[DFT (PBEsol)] AgCuS (silver copper sulfide) (space group Cmcm), point defect Mg_Cu, 25% Mg: lattice parameter a = 3.945 angstrom, lattice constant b = 6.896 angstrom, average of the 3 shortest interatomic distances from the doping site = 2.347 angstrom, change in average atomic volume = 6.433 %
[DFT (PBEsol)] CaZrP2 (space group R3m), (11-20) surface, 9.4 Å film: mean density of states in a window of roughly ±0.2 eV centred on E_F = 0.262 states/eV per atom
[MACE-MPA-0 (machine-learned potential)] Sr9Sn3O2 (strontium tin oxide) (space group P-3m1): polycrystalline shear modulus in the Voigt-Reuss-Hill approximation = 26.96 GPa, E_Hill = 64.79 GPa, second-order elastic constant C11 = 74.57 GPa, second-order elastic constant C12 = 18.46 GPa, second-order elastic constant C13 = 15.71 GPa, second-order elastic constant C33 = 76.65 GPa
[r2SCAN+rVV10] W-Rh compound WRh7 (space group Fm-3m), neutral point defect V_Rh (next to 12 Rh), 32-atom cell, Rh-rich (remark: doubtful: it includes the strain energy of another functional's geometry): E_f = 2.07 eV
[HISS] K2HgTe2 (space group C2/m): average electron effective mass = 0.32 m₀
[r2SCAN+SOC] Ir-Rh-Pt compound IrRh2Pt (space group R-3m), (11-20)-oriented surface, 6.8 Å film: work function Φ = 4.75 eV
[PET-OMAD-S (machine-learned potential)] Y-Sc-Pd-Ga compound YScPd2Ga2 (space group P-3m1): lowest optical-branch frequency at the BZ center (negative for an imaginary mode) = 75.67 cm-1
[DFT (PBEsol)] V4Cr3Mo2 (space group Cm): enthalpy of formation = -0.08 eV/atom
[MACE-MPA-0 (machine-learned potential)] HfZr2MoC4 (hafnium zirconium molybdenum carbide) (space group R3m), (11-20)-oriented surface, 4.8 Å film: specific surface energy = 2.95 J/m^2
[DFT (LDA)] Zr3Fe2Si3 (zirconium iron silicide) (space group Cmcm), point defect Ge_Si (next to 2 Fe and 7 Zr), 1 in 18: mean density of states in a window of roughly ±0.4 eV centred on E_F = 0.843 states/eV per atom
[hybrid DFT (HSE06)] ScVO4 (space group P2/c), (010) surface, 5.2 Å film: IP = 8.82 eV
[DFT (r2SCAN)] PdNb2S6 (palladium niobium sulfide) (space group C2/m): mean density of states in a window of roughly ±0.4 eV centred on E_F = 0.135 states/eV per atom